We ran r2SCAN on CPb₃ in P4̄m2, No. 115 and found that its density of states within about 0.2 eV of the Fermi level is 0.462 states/eV per atom and its mean Fermi velocity is 6.822 10⁵ m/s.
We ran LDA on δ-TaN in Fm-3m and found that its density of states within about 0.2 eV of the Fermi level is 0.412 states/eV per atom.
When Cd4S2SeTe in Pmm2 (at 4.5 GPa) is calculated with LDA, the density of states within about 0.2 eV of the Fermi level is 0.182 states/eV per atom.
We ran PBE on Co2PtNiSi4 in Pm (-1.5% biaxial strain in the (001) plane, other dimensions held) and found that its density of states within about 0.2 eV of the Fermi level is 0.299 states/eV per atom, its energy relative to the unstrained cell is 7.816 meV/atom and its mean in-plane stress, positive in tension is -6.947 GPa.